Calculated properties

ωB97M-V//ωB97X-D3(BJ) predicts that the gas-phase dissociation Si(nBu)F2⁺ → Si(nBu)F⁺ + F (remark: not checked against measurements) has a ΔE of dissociation at 0 K of 6.25 eV. ωB97M-V//ωB97X-D3(BJ) gives the gas-phase dissociation TiCl3(NCO)⁺ → TiCl3⁺ + NCO (remark: not checked against measurements) a ΔE of dissociation at 0 K of 2.00 eV. ωB97M-V//ωB97X-D3(BJ) predicts that the gas-phase dissociation SiMe3(StBu)⁻ (in loosely held pieces) → SiMe3 + StBu⁻ (remark: not checked against measurements) has a ΔE of dissociation at 0 K of 1.93 eV. ωB97M-V//ωB97X-D3(BJ) gives the unimolecular decomposition of the free AsH(NH2) cation to H + As(NH2)⁺ (remark: not checked against measurements) a ΔE of dissociation at 0 K of 2.98 eV.